Computed values

When C substituting for Si at the Σ5 (210)[001] symmetric tilt grain boundary in diamond-cubic Si (charge 0, one solute atom per 0.99 nm²) is calculated with r2SCAN + an RPA correction (remark: not checked against measurements; the RPA isn't converged), the segregation energy at the most stable site, relative to a substitutional site in bulk Si (negative = favorable segregation) is -0.43 eV.